Simulation summary

crystal & space group & theory & bulk modulus [GPa] \\
\hline
ScRu2Al & Fm-3m & r²SCAN & 180 \\
BeGe4O9 & P2_1/m & r²SCAN & 222 \\
SmNiBC & P4/nmm & r²SCAN & 162 \\
Cs2GeCl2F2 & Pnma & r2SCAN+rVV10 & 18 \\
Sr18PdTi6Ge2O36 & Fmmm & r²SCAN & 136 \\
Ta2WAu3 & P4/mmm & r²SCAN & 207 \\
CdAl30SiSb32 & P-42m & r2SCAN+rVV10 & 56 \\
TiAu4 & I4/m & r²SCAN & 158 \\